* Mo1 Ni1 Ru5 Ti1 (Pmm2): DFT (r2SCAN) ΔH_f -0.10 eV/atom